SOGGA11-X predicts that monoclinic ordered Pb$_2$SnSe$_{0.5}$S$_{0.5}$Te$_2$ (Cm) (remark: doubtful: it includes the strain energy of another functional's geometry) has an energy of mixing from Pb2SnSeTe2 and Pb2SnSTe2 in the P3m1 structure of 0.784 meV/atom.
r2SCAN predicts that tetragonal La$_2$FeAlO$_6$ (I4/m) (biaxially strained by +3% in the (001) plane, cell otherwise fixed) (remark: not the ground state; without LO-TO splitting) has a highest zone-center phonon of 684 cm⁻¹.
rVV10 predicts that SnO (Pmn21) (+1% biaxial strain in the (001) plane) has an energy relative to the unstrained cell of 0.664 meV/atom and a mean in-plane stress, positive in tension of 0.523 GPa.
r2SCAN gives rhombohedral Sr$_2$AuO$_2$Br (R-3m) (same cell size and shape as Ba$_2$AuO$_2$Br) a mean distance to the nearest neighbour of 2.448 Å and a mean distance from the Sr site to its 3 nearest neighbours of 2.560 Å.
LDA gives tetragonal Ca$_2$ScTaO$_6$ (P4/mmm) an electron effective mass of 0.55 electron masses.
PET-MAD-S 1.6+D3(BJ) (machine-learned potential) gives orthorhombic CaYAgSSe$_2$ (Cmcm) a volume of 23.0 Å³ per atom.
r2SCAN gives MoRuIrO6 (P3m1) (+1% biaxial strain in the (0001) plane) a strain normal to the (0001) plane of -0.757 %.
PBEsol predicts that F6NaRu (R-3, rhombohedral) (+1% biaxial strain parallel to (0001), zero out-of-plane strain) (remark: doubtful: it relaxed to a cell whose proportions differ from the given one's by over 8%) has a lowest optical phonon at the zone centre (negative if imaginary) of 36.01 cm⁻¹.
PET-OMAD-S (machine-learned potential) gives tetragonal Cu$_2$La$_2$Sb$_2$N (I4/mmm) a volume of 21.7 Å³ per atom.
r2SCAN predicts that tetragonal LiNiP (P4/nmm) has a phonon-limited resistivity at 300 K of 35.6 μΩ cm.
HISS+SOC predicts that rhombohedral InGa$_2$B$_2$As$_5$ (R3m) has a calculated smallest direct gap of 0.434 eV and a hole mass (harmonic mean over directions) of 0.188 m_e.
HSE06 gives monoclinic SrCaCuAl (Cm) a density of states within about 0.4 eV of the Fermi level of 0.680 states/eV per atom.